| Compound | Space group | Case | Functional | Result |
|---|---|---|---|---|
| ThAu₂F₈ | P1̄ | - | r2SCAN+rVV10 | max. principal κ_L (300 K, BTE, r2SCAN) 4.31 W/m-K |
| BiIn₇ | Fm3̄m | - | r²SCAN | E_f 0.03 eV atom⁻¹ |
| Sc₅Si₂Sb₂ | Cmce | - | r2SCAN+rVV10 | E_f -1.00 eV atom⁻¹ |
| Ga₄Au₃Sr (112) | P4/mmm | - | r²SCAN | surface energy 0.80 J m⁻² |
| HfZr2Co9 | R-3m | - | r²SCAN | mean atomic volume 13.3 Å3/atom |
| Hf₂Se | Pnnm | wavelength: 633, thickness: 10 | r2SCAN+rVV10 | minimum plasma energy over polarizations 1.60 eV; ratio of the second-largest to the largest principal plasma energy 0.51; R(633 nm) 51 %; plasmonic figure of merit −ε′/ε″ at 633 nm 0.00; L* 76; red–green coordinate a* 0.00 |
| PbK₆Se₄ | P6₃mc | - | r²SCAN | mean atomic volume 36.2 Å3/atom |
| Bi2S3 | Pnma | - | strained cells' stresses (r2SCAN+rVV10) | longitudinal elastic stiffness given to AMSET 62 GPa |
| Zr₆CN₃ | R3 | - | vdW-DF-cx | net magnetic moment μ 0.00 μ_B/atom |
| RuTaSi | Ima2 | - | Meep, on r2SCAN | wire grid polarizer contrast ratio at 365 nm 39.0 dB; wire-grid polarizer transmittance at 365 nm 64 % |
| Sc₄Ge₃O₁₂ | P1̄ | temperature: 300, grain: 20 | Boltzmann equation in PET-MAD, on a structure that the potential relaxed and DFT didn't | mean phonon thermal conductivity κ_ph at 300 K and 20 nm grain size from the Boltzmann transport equation with a machine-learned interatomic potential 3.12 W/m-K |
| BaSnS3 | Pnma | temperature: 300 | Boltzmann equation in PBEsol | average phonon thermal conductivity at 300 K from Boltzmann transport with the PBEsol functional 2.43 W/m-K; PBEsol Boltzmann-transport lattice thermal conductivity κ_l along the lowest-κ direction at 300 K 1.86 W/m-K; ratio of highest to lowest directional lattice thermal conductivity at 300 K from the Boltzmann transport equation with PBEsol 1.87; mean relative phonon linewidth at 300 K (BTE, PBEsol) 2.30 %; κ_C/(κ_P + κ_C) at T = 300 K (PBEsol phonon BTE) 7.00 % |